Simulation summary

We ran r2SCAN meta-GGA on Co4CuS8 in F-43m and found that its average QTAIM atomic volume of Cu is 13.0 Å3, its average QTAIM atomic volume of Co is 9.0 Å3 and its average QTAIM atomic volume of S is 19.6 Å3.
We ran r2SCAN+U+rVV10 on MoCs2Cl6 in Fm-3m and found that its average QTAIM atomic volume of Cs is 35.1 Å3, its average QTAIM atomic volume of Mo is 12.3 Å3 and its average QTAIM atomic volume of Cl is 30.2 Å3.
We ran r2SCAN meta-GGA on PuLi3S4 in P2/c and found that its average QTAIM atomic volume of Li is 3.8 Å3, its average QTAIM atomic volume of Pu is 17.4 Å3 and its average QTAIM atomic volume of S is 30.5 Å3.
We ran r2SCAN meta-GGA on InRuSc4 in C2/c and found that its average QTAIM atomic volume of Sc is 15.2 Å3, its average QTAIM atomic volume of Ru is 31.9 Å3 and its average QTAIM atomic volume of In is 44.5 Å3.
When Ir3Ti5 in P4/mmm is calculated with r2SCAN meta-GGA, the average QTAIM atomic volume of Ti is 10.8 Å3 and the average QTAIM atomic volume of Ir is 21.9 Å3.
When Pb3K2Br8 in C2/m is calculated with r2SCAN+rVV10, the average QTAIM atomic volume of K is 22.3 Å3, the average QTAIM atomic volume of Pb is 25.3 Å3 and the average QTAIM atomic volume of Br is 42.8 Å3.
We ran r2SCAN meta-GGA on Zn5YBa4 in P4/mmm and found that its average QTAIM atomic volume of Ba is 30.6 Å3, its average QTAIM atomic volume of Y is 19.3 Å3 and its average QTAIM atomic volume of Zn is 33.7 Å3.
When BaSb2As in C2/m is calculated with r2SCAN+rVV10, the average QTAIM atomic volume of Ba is 28.6 Å3, the average QTAIM atomic volume of Sb is 36.9 Å3 and the average QTAIM atomic volume of As is 28.2 Å3.
When CoCaCl4 in Cmcm is calculated with r2SCAN+U+rVV10, the average QTAIM atomic volume of Ca is 13.3 Å3, the average QTAIM atomic volume of Co is 13.0 Å3 and the average QTAIM atomic volume of Cl is 32.0 Å3.
When AuPd3B in Pm-3m is calculated with r2SCAN meta-GGA, the average QTAIM atomic volume of Pd is 15.4 Å3, the average QTAIM atomic volume of Au is 19.6 Å3 and the average QTAIM atomic volume of B is 6.3 Å3.
When RhLuF6 in Fm-3m is calculated with r2SCAN meta-GGA, the average QTAIM atomic volume of Lu is 11.9 Å3, the average QTAIM atomic volume of Rh is 11.9 Å3 and the average QTAIM atomic volume of F is 16.1 Å3.
When Sr2RhZn3Sn4 in P-4m2 is calculated with r2SCAN meta-GGA, the average QTAIM atomic volume of Sr is 20.3 Å3, the average QTAIM atomic volume of Rh is 24.6 Å3, the average QTAIM atomic volume of Zn is 19.5 Å3 and the average QTAIM atomic volume of Sn is 28.5 Å3.
We ran r2SCAN meta-GGA on VTi2Si2 in P4/mbm and found that its average QTAIM atomic volume of Ti is 10.5 Å3, its average QTAIM atomic volume of V is 13.5 Å3 and its average QTAIM atomic volume of Si is 18.9 Å3.
We ran r2SCAN meta-GGA on InCu5Ni6 in P2/m and found that its average QTAIM atomic volume of Ni is 11.5 Å3, its average QTAIM atomic volume of Cu is 11.2 Å3 and its average QTAIM atomic volume of In is 13.9 Å3.
When ZnCuF6 in R-3 is calculated with r2SCAN meta-GGA, the average QTAIM atomic volume of Cu is 6.5 Å3, the average QTAIM atomic volume of Zn is 7.6 Å3 and the average QTAIM atomic volume of F is 13.1 Å3.
When CuPtNiHf in I-4m2 is calculated with r2SCAN meta-GGA, the average QTAIM atomic volume of Hf is 12.1 Å3, the average QTAIM atomic volume of Ni is 12.8 Å3, the average QTAIM atomic volume of Pt is 20.0 Å3 and the average QTAIM atomic volume of Cu is 12.4 Å3.
We ran r2SCAN+U on FeMnLiF6 in P321 and found that its average QTAIM atomic volume of Li is 3.1 Å3, its average QTAIM atomic volume of Mn is 9.9 Å3, its average QTAIM atomic volume of Fe is 7.2 Å3 and its average QTAIM atomic volume of F is 13.9 Å3.
When TlMnNpCl6 in P-31c is calculated with r2SCAN+U, the average QTAIM atomic volume of Tl is 34.3 Å3, the average QTAIM atomic volume of Mn is 11.4 Å3, the average QTAIM atomic volume of Np is 21.6 Å3 and the average QTAIM atomic volume of Cl is 34.4 Å3.
When Sn2CuPd6 in P4_2/mnm is calculated with r2SCAN meta-GGA, the average QTAIM atomic volume of Pd is 16.4 Å3, the average QTAIM atomic volume of Cu is 11.3 Å3 and the average QTAIM atomic volume of Sn is 15.3 Å3.
When Be13Pu in Fm-3c is calculated with r2SCAN meta-GGA, the average QTAIM atomic volume of Pu is 19.9 Å3 and the average QTAIM atomic volume of Be is 8.8 Å3.
We ran r2SCAN+U on PuNa2KCl6 in R3 and found that its average QTAIM atomic volume of K is 21.6 Å3, its average QTAIM atomic volume of Na is 9.5 Å3, its average QTAIM atomic volume of Pu is 21.0 Å3 and its average QTAIM atomic volume of Cl is 36.8 Å3.
We ran r2SCAN meta-GGA on Be3(AsO4)2 in C2/c and found that its average QTAIM atomic volume of Be is 1.4 Å3, its average QTAIM atomic volume of As is 7.3 Å3 and its average QTAIM atomic volume of O is 14.9 Å3.
We ran r2SCAN+rVV10 on Nb3TeI7 in P3m1 and found that its average QTAIM atomic volume of Nb is 15.8 Å3, its average QTAIM atomic volume of Te is 34.5 Å3 and its average QTAIM atomic volume of I is 38.9 Å3.
When VIn2MgF6 in Fm-3m is calculated with r2SCAN+U, the average QTAIM atomic volume of Mg is 4.5 Å3, the average QTAIM atomic volume of In is 23.0 Å3, the average QTAIM atomic volume of V is 10.2 Å3 and the average QTAIM atomic volume of F is 13.3 Å3.